DFT results

formula  functional  remark  segregation energy of the defect from the MoSi$_2$ lattice interior (negative = trapped at the boundary) [eV]
diffusion of the Si vacancy along the (114)[1-10] symmetric tilt grain boundary in C11b MoSi2  DFT (r2SCAN)  not checked against measurements  -2.02